Simulation summary

According to hybrid DFT (HSE06), Rb12SiTe3F10 (Im-3m) has a computed Eg^dir of 3.21 eV, a computed Eg (with SOC) of 2.98 eV, a ρ_calc of 3.85 g/cm³ and an energy above the convex hull of competing phases of 9 meV/atom.

At the r2SCAN+rVV10 level, the La3AgSb2Te2(130) surface (Cc) shows a surface energy γ of 0.87 J/m^2.

According to r2SCAN+U, Sr3Cu2Mo4O16 (P1) has a computed energy band gap of 1.33 eV.

According to hybrid DFT (HSE06), copper(I) perrhenate (Cmcm) has a computed Eg^dir of 1.87 eV and a computed Eg (with SOC) of 1.78 eV.

At the DFT (r2SCAN) level, ScHf5N5 (C2/m) shows a ρ_calc of 12.12 g/cm³, an energy above the convex hull of competing phases of 32 meV/atom, a cohesive energy per atom of 7.25 eV/atom and a total density of states (TDOS) at EF of 0.34 per eV per atom.

According to DFT (r2SCAN), Sr3Mg2RuO3 (P4/nmm) has a shear modulus μ of 51 GPa and a Young's modulus of elasticity of 130 GPa.

At the r2SCANh level, Ag32Po(SO4)8Te7 (R3) shows a formation energy from the elements of -0.78 eV/atom.

At the DFT (r2SCAN) level, Cs11La13N2Se3S20 (Pm) shows a high-frequency dielectric constant ε∞ (r2SCAN) of 4.75.

According to r2SCAN+U+rVV10, Sm2CoHfO6 (P21/c) has a formation energy from the elements of -3.35 eV/atom.

According to DFT (r2SCAN), the MgRh2IrGaGe(001) surface (Pnma) (remark: on (001), O next to Mg and Rh, H to Ir) has an energy of dissociatively adsorbed H2O with adjacent fragments, using the r²SCAN functional of -0.93 eV.

At the G0W0 from r2SCAN (with r2SCAN's spin-orbit coupling added) level, CsNbTeO6 (P312) shows a computed G0W0+SOC direct band gap of 4.33 eV and a smallest vertical gap minus band gap by single-shot GW including spin-orbit effects of 0.00 eV.

At the r2SCAN+rVV10 level, the RaTiO3(10-13) surface (P63/mmc) (remark: may be polar) shows a surface energy γ of 1.38 J/m^2.